Computed values

compound & case & theory & remark & result \\
\hline
a-InGaZnO$_4$ (low density, 5.53 g/cc) & Zn atom (neighbours O at 1.82, 1.84 and 2.01 Å; nearest metal Zn at 2.90 Å; 2.44 Å from the defect) at an O vacancy (charge +2; the missing O was bonded to 2 Ga and 2 Zn; nearest metals Zn at 2.1 Å, Ga at 2.3 Å, Ga at 2.4 Å, Zn at 2.4 Å and Ga at 2.9 Å) & r²SCAN ΔSCF & not checked against measurements; a learned potential made the glass; without the cell's charged background, about 0.2 eV higher per unit of positive charge & E$_B$(Zn 2p) − ⟨E$_B$(Zn 2p, defect-free film)⟩ 0.64 eV \\
a-In-Zn-O (cation ratio In:Zn = 1:2) & Zn atom (neighbours O at 1.93, 2.00 and 2.02 Å; H at 1.69 Å; nearest metal Zn at 3.06 Å; 1.69 Å from the defect) at an O vacancy holding one H (charge +1; as H on metal; the missing O was bonded to 3 In and 1 Zn; nearest metals Zn at 2.1 Å, In at 2.1 Å, In at 2.6 Å, In at 3.1 Å and In at 3.2 Å) & HSE06 ΔSCF on r²SCAN geometries & not checked against measurements; a learned potential made the glass; without the cell's charged background, about 0.2 eV higher per unit of positive charge & E$_B$(Zn 2p) − ⟨E$_B$(Zn 2p, defect-free film)⟩ -0.04 eV \\
zinc(II) oxide & hydrogen at an interstitial site, charge +1, atom: Zn with 4 O at 1.91 to 2.26 Å and 3 Zn at 2.74 Å, 2.1 Å from the defect & PBEsol ΔSCF on r²SCAN geometries & such values missed their lab check, which had only other elements & Zn 2p core-level shift relative to the perfect crystal 1.05 eV \\
all-amorphous Al$_2$O$_3$-on-InGaZn$_4$O$_7$ stack & Zn atom (bonded to 3 O at 1.95 to 2.07 Å; 2.0 Å from the defect's centre; 1.1 Å into the amorphous InGaZn4O7 from the interface) at N on O's site with added H (charge 0; 1.7 Å into the amorphous InGaZn4O7 from the interface) in a stack & r²SCAN ΔSCF on HSE06 geometries & atoms' shifts narrowly missed their lab check; one small model of the interface; a lower structure may be missing & Zn 2p core-level shift relative to the same atom in the defect-free structure 0.26 eV \\